Ta2F [C2/m]
functional: PW91
electronic density of states near the Fermi level (within about 0.2 eV): 0.651 states/eV per atom
average Fermi velocity: 4.749 10⁵ m/s

BAs [No. 194], +3% (0001) biaxial strain
functional: DFT (LDA)
frequency of the lowest Γ-point optical mode (negative values denote imaginary frequencies): 23.87 1/cm